Computed values

Q: What does ωB97X-D3(BJ) give for the gas-phase ligand-exchange reaction RhH2F4 + SiH4 → RhH3F3 + SiH3F (remark: a species has a lower, rearranged form)?
A: The Rh-H distance (new bond in the first product) is 1.56 Å, the Rh-H Mayer bond order (new bond in the first product) is 0.78 and the Hirshfeld charge on the Rh in the first product is 0.69 e.

Task: estimate the ωB97X-D3(BJ) result for the gas-phase ligand exchange Rh(EtCp)(CO)2 + AlH3 → RhH(CO)2 + AlH2(EtCp).
Answer: Rh-H distance (new bond in the first product) 1.52 Å, Rh-H Mayer bond order (new bond in the first product) 0.92, Hirshfeld charge on the Rh in the first product 0.08 e, Al-C distance (new bond in the second product) 2.22 Å, Al-C Mayer bond order (new bond in the second product) 1.87 and Hirshfeld charge on the Al in the second product 0.39 e